According to r²SCAN, rocksalt zirconium(III) nitride (space group #225) has a reflectivity at 589 nm of 94.56 %, an optical constant n at 589 nm of 0.169, a k at 589 nm of 3.322, an optical constant n at 193 nm of 2.592 and a k at 193 nm of 1.432.